Formula & Symmetry & Case & Functional & Remark & Result \\
\hline
amorphous 2:2:1 indium-gallium-zinc oxide & - & O atom (bonded to 2 In and 1 Ga; 3.91 Å from the defect) at interstitial H (charge -1; as H on metal; nearest metals In at 1.9 Å, In at 2.0 Å, In at 2.2 Å, Zn at 2.9 Å and Ga at 3.2 Å) & HSE06 on r2SCAN geometries & such values missed their lab check; a learned potential made the glass; usually not the lowest form at this charge & C_Q(¹⁷O) 6.36 MHz \\
reaction MoH2(cyclo[CCHCHCHCH])(Cp)* → MoH2(Cp)* + cyclo[CCHCHCHCH]* on Mo(110) & - & - & harmonic transition-state theory on rev-vdW-DF2 & this method missed its lab check on barriers & log10 of the forward rate constant in s⁻¹ at 200 °C 5.1; log10 of the forward rate constant in s⁻¹ at 300 °C 6.5; log10 of the forward rate constant in s⁻¹ at 400 °C 7.4; base-10 logarithm of the per-site reverse rate constant in s⁻¹ at 300 °C and unit coverages 7.2 \\
amorphous 1:4:1 indium-gallium-zinc oxide & - & Ga atom (bonded to 5 O at 1.85 to 2.08 Å), defect-free, melt-quenched sample 1 & LAK on r2SCAN geometries & such values missed their lab check; a learned potential made the glass & ⁷¹Ga quadrupolar coupling constant C_Q -12.9 MHz \\
hydroxylated m-ZrO2(-111) surface (4.5 bridging OH/nm²) & - & reaction O-H* + MoO2Cl2 → O-MoO2Cl* + HCl at a full inhibitor layer of butylphosphonic acid (bound by BuPO3H2 + OH* → PC4H10O3* + H2O; 4.5 per nm²), less one molecule per cell,, slab cell with a surface area of 1.33 nm² & optB88-vdW//r2SCAN+rVV10 & not checked against measurements; from a constrained structure, not a true saddle; the reference layer relaxed to a lower form & apparent barrier (transition state vs. separated reactants) 0.28 eV; ΔE‡ (from the adsorbed state) 1.04 eV; change in transition-state energy on inhibition, inhibited minus uninhibited, most favourable site on each surface 2.15 eV \\
the gas-phase dissociative electron attachment e⁻ + ZrCpMe3 → ZrCpMe2 + CH3⁻ & - & - & r2SCAN-D4//ωB97X-D3(BJ) & not checked against measurements & thermodynamic threshold (T = 0 K) 3.01 eV \\
beta-Si3N4 & #176 & point defect Au_{i}, charge-state-specific ground-state geometry & HSE06 & not checked against measurements & lowest of the three principal elastic dipole components, charge +1, Fermi level pinned to the VBM (positive = lattice dilation) 3.7 eV; elastic dipole P_mid (intermediate eigenvalue, positive for outward expansion of the crystal), charge +1, EF = VBM 9.2 eV; P1 in the +1 charge state for EF = Ev (elastic dipole principal values ordered P1 ≥ P2 ≥ P3, positive for dilatation of the crystal) 9.2 eV \\
amorphous oxide of In and Zn in the atomic ratio 2:1 & - & In atom (bonded to 6 O at 2.07 to 2.56 Å), defect-free, melt-quenched sample 2 & r2SCAN with semicore states & such values missed their lab check, which had only other elements; a learned potential made the glass & C_Q(¹¹⁵In) 297 MHz \\
Si2N2O with an amorphous structure & - & reaction Si-O + H2 → Si-H + H-O of one molecule with one Si-O bond, a single typical 1.65 Å bond between the attacked Si (bound to 1 O, 3 N) and the leaving O (bound to 2 Si, bond angle 115°) & transition-state theory on r2SCAN+rVV10 & not checked against measurements; a learned potential made the glass; no tunnelling or back reaction & log10 of the pre-exponential factor in s⁻¹ at 900 °C, including the zero-point contribution 12.3 \\
aqueous cleavage of the Si-O bond of Si(CH3)2(OSi(CH3)3)-OSi(CH3)3 by acid hydrolysis with H3O⁺ & - & 1 M etchant, +3 explicit H2O, direct reaction, no adduct formed & ωB97M-V/SMD//B3LYP-D4 & this method missed its lab check; the vibrations don't confirm a saddle; probably too high, as the hydronium must stay beside the bond & Gibbs energy of the transition state relative to the separated reactants (Si-O forms, Si-O breaks and H transfer, 25 °C) 87.5 kJ/mol \\
F occupying a single Si vacancy 0.6 Å below the δ-Ni2Si(100) surface with Ni termination & - & fluorine atom shifts off its nominal site on relaxing, crystal axes b < a < c & rev-vdW-DF2 & this method missed its lab check on pure metals & energy change on moving the impurity to this site from an equivalent site 3.5 Å below the surface -2.07 eV \\
clean CoSi2(111) surface with Si–Co–Si trilayer termination & - & C atom (bonded to 3 H and Si; one of 3 alike) of intact adsorbed SiMe3(OMe), coverage = 0.91/nm2 & r2SCAN on r2SCAN+rVV10 geometries & the hole is probably overscreened in this small cell & final-state partial charge on C from Bader analysis, including the charge of the core hole -1.47 e; core-hole-induced increase in the adsorbate's Bader electron count (overestimates CT) 0.27 \\
splitting of chemisorbed MoOI2 into adsorbed MoI2 and an oxygen adatom on Si-terminated MoSi2(112) with the tetragonal structure & - & - & RPBE//rev-vdW-DF2 & this method puts whole depositions too far uphill & ΔrE for separately adsorbed species -0.72 eV \\